DFT results

LiPH2 [Fddd, No. 70] by r2SCAN+rVV10 -> mean refractive index change per unit pressure 47.93 10⁻³ per GPa, stress-optical constant C_max 16.9 per TPa, max. AOFM for longitudinal acoustic waves 24.11 10⁻¹⁵ s³/kg, maximum Brillouin figure of merit n⁷p²/(ρv) 1020.4 10⁻⁹ m² s/kg
rubidium germyl (RbGeH3) [P21/m, No. 11] by r2SCAN meta-GGA -> mean refractive index change per unit pressure 64.67 10⁻³ per GPa, stress-optical constant C_max 19.42 per TPa, max. AOFM for longitudinal acoustic waves 92.16 10⁻¹⁵ s³/kg, maximum Brillouin figure of merit n⁷p²/(ρv) 1049.9 10⁻⁹ m² s/kg